Simulation summary

* SrHfSb2 (space group R-3m), (11-20) surface, 8.4 Å film: PET-OMat-S (machine-learned potential) surface energy 0.64 J/m²
* Sc2HfN2 (space group R-3m, rhombohedral), yttrium atom occupying a scandium lattice site, substitution level 1/14: SevenNet-0 (machine-learned potential) substitution energy 0.55 eV
* (010) Y3Ni2Si2 surface (space group Immm, orthorhombic), slab thickness = 10.1 Å: HISS density of states within about 0.2 eV of the Fermi level 0.601 states/eV per atom
* (100) CaRuCuSi2 surface (space group I-4m2, tetragonal), slab thickness = 9.9 Å: r2SCAN meta-GGA density of states within about 0.2 eV of the Fermi level 0.480 states/eV per atom
* Ag4Au4Sn (space group Imm2, orthorhombic): r2SCAN meta-GGA bulk modulus 114 GPa
* eta2-AlCu: mBEEF (remark: doubtful) density of states within about 0.4 eV of the Fermi level 0.187 states/eV per atom
* (100) LiO3 surface (space group Imm2, orthorhombic), slab thickness = 5.4 Å: r2SCAN meta-GGA surface energy 0.25 J/m²
* La4Bi2AsN2 (space group C2/m), Sb substituting for Bi, 1 in 6: DFT (PBEsol) substitution energy -0.16 eV
* (11-20) CaCdPH surface (space group P6_3mc, hexagonal), slab thickness = 8.4 Å: r2SCAN meta-GGA ionization energy 4.49 eV
* (010) CuNi3Sn2Sb surface (space group Cm, monoclinic), slab thickness = 4.0 Å: DFT (PBEsol) mean distance to the nearest neighbour 2.459 Å, distance between the film's outermost nuclei 3.557 Å, shortest distance between two atoms 2.385 Å
* Ag2WSe4 (space group I-42m), sheet, 2 layers: rVV10 hole mass (harmonic mean over directions) 0.618 m_e
* Hf2ZrSe2Te4 (space group P3m1), Sb substituting for Se (next to 3 Zr), 1 in 8: rev-vdW-DF2 density of states within about 0.4 eV of the Fermi level 0.246 states/eV per atom
* PdAu2Cu2Zn2 (space group C2/m, monoclinic): r2SCAN+SOC (remark: doubtful: it includes the strain energy of another functional's geometry) formation energy -0.21 eV per atom
* TaNi2Te3, Pd substituting for Ni (9-fold site) in a sheet, 1 in 12: r2SCAN meta-GGA substitution energy 0.14 eV
* HfSn3Se8 (space group P-1, triclinic), antimony atom occupying a selenium lattice site (site 1 of 4), substitution level 1/16: r2SCAN+D3(BJ) (remark: doubtful: it includes the strain energy of another functional's geometry) substitution energy 2.04 eV
* (100) CdSn4Se5 surface (space group I4/m, tetragonal), slab thickness = 14.0 Å: DFT (PBEsol) (remark: doubtful: the gap is so narrow that the bands may be crossed or inverted) theoretical smallest direct gap 0.391 eV
* SnGeS2Se2 (space group Cm), sheet, 1 layer: r2SCAN+D3(BJ) hole mass (harmonic mean over directions) 0.542 m_e
* Li4Ca3Si2N6 (space group C2/m, monoclinic), neutral lithium-site vacancy, 30 atoms per supercell, pure elements as reference: GAM (remark: doubtful: it includes the strain energy of another functional's geometry) formation energy 1.53 eV
* Na3NbS2Se2 (space group Fmm2, orthorhombic): DD-RSH-CAM theoretical widest gap near the Fermi level 2.810 eV, theoretical gap between filled and empty levels 2.810 eV
* 3C-SiC, vanadium atom occupying a silicon lattice site, doped with 6.25% vanadium: PBEsol+DMFT largest lasting moment of a d shell in the paramagnet 1.065 μB, largest instantaneous moment of a d shell 1.812 μB
* Fe4Ni, (10-11) film, about 8 Å thick ({733} on the underlying cubic axes), with Mn for the outermost Fe: r2SCAN meta-GGA density of states within about 0.2 eV of the Fermi level 0.701 states/eV per atom, spin polarisation near the Fermi level -56.46 %, largest spin moment on one atom 3.948 μB
* (11-20) Mg2Pd3Sb surface (space group P-3m1, trigonal), slab thickness = 9.1 Å: mBEEF (remark: doubtful: it includes the strain energy of another functional's geometry) surface energy 0.86 J/m²
* (010) Nb10C7 surface (space group C2/m, monoclinic), slab thickness = 15.5 Å: r2SCAN meta-GGA (remark: doubtful: it includes the strain energy of another functional's geometry) surface energy 2.80 J/m²
* Au6Ag5Sn, (010)-oriented film, ~9 Å thick ({11-20} of the parent hexagonal lattice), outermost Ag replaced by Li: HSE12 theoretical band gap 0.00 eV